Calculated properties

An O atom (in a molecule with no bond to the surface; bonded to C and Si; accepting an H bond from O) of intact adsorbed SiMe3(OMe) on amorphous SiO2 surface at a coverage of 4.1 OH per nm² (coverage 0.69 × 10¹⁴ cm⁻²) was studied in r2SCAN+rVV10 (remark: one small patch, and a learned potential made the glass; the surface is metastable, as it has a lower form), where its bond length d(O-C) equals 1.43 Å, its bond length d(O-Si) equals 1.69 Å, its H-bond distance as acceptor, measured to the H on the donor O equals 1.72 Å and its vertical position with respect to the top non-H surface atom prior to adsorption equals -0.4 Å.